Computed values

orthorhombic TiSbTe(001) surface [#71], 12.9 Å thick film; HSE; electronic DOS in a window of about ±0.2 eV centered on the Fermi energy: 0.492 states/eV per atom
SrCuInSe3 [P21/m], (001) surface, 17.0 Å film; HSE12; E_vac − E_VBM: 5.7 eV
monoclinic SrCuNiF6(100) surface [#5], 5.4 Å thick film; GGA-PBEsol; CBM depth below vacuum: 5.9 eV
monoclinic RbCuO2 [#15], barium substituting for rubidium (Ba_Rb), 1 in every 8 substituted; r²SCAN; cell spin magnetic moment: 1 μB; maximum local spin moment: 0.285 μB
rhombohedral KTlCl2(11-20) surface [#160], 4.3 Å thick film; GGA-PBEsol; CBM depth below vacuum: 1.7 eV
MnC2N2S2 [P-1], neutral N-on-C antisite, 28-atom cell; LDA; cell spin magnetic moment: 1 μB; maximum local spin moment: 4.351 μB
trigonal BaFeO6I [#149], neutral oxygen monovacancy (V_O), vs. pure elements, 27 atoms/cell; HSE (remark: not the ground state; doubtful: it includes the strain energy of another functional's geometry); energy of formation: 1.9 eV
orthorhombic ScPd(110) surface [#63], 9.4 Å thick film; LDA; electronic DOS in a window of about ±0.2 eV centered on the Fermi energy: 0.850 states/eV per atom
tetragonal KGdTe4(100) surface [#125], 13.5 Å thick film; PET-OMat-S+D3(BJ) (machine-learned potential); surface formation energy: 0.6 J m⁻²
Rb2KOCl [Cmcm]; AM05 (remark: doubtful: it includes the strain energy of another functional's geometry); ΔE_f: -1.5 eV/atom
tetragonal Sn2Si3C2Ge3 [#119]; GGA-PBEsol; incompressibility: 96 GPa
trigonal HfTa2Nb3C6 [#156], nitrogen substituting for carbon (N_C) (site 5 of 6), 1 in every 24 substituted; HSE (remark: doubtful: it includes the strain energy of another functional's geometry); ΔE_sub: -0.9 eV
D03 Fe3Al, platinum substituting for iron (Pt_Fe) (next to 4 Al and 4 Fe), 16.7% Pt doping; HSE; electronic DOS in a window of about ±0.4 eV centered on the Fermi energy: 0.355 states/eV per atom; spin polarization around the Fermi energy: -30.63 %; cell spin magnetic moment: 14.18 μB; maximum local spin moment: 3.108 μB
cubic Ir3Rh(111) surface [#221], 4.4 Å thick film; MS1 (remark: doubtful); electronic DOS in a window of about ±0.2 eV centered on the Fermi energy: 1.306 states/eV per atom
hexagonal Ta6FeAl2 [#189]; r²SCAN; electronic DOS in a window of about ±0.4 eV centered on the Fermi energy: 0.598 states/eV per atom
tetragonal Mg2MoPd9 [#123], neutral palladium on the molybdenum site (Pd_Mo), vs. pure elements, 48 atoms/cell; MACE-MPA-0 (machine-learned potential); energy of formation: 0.1 eV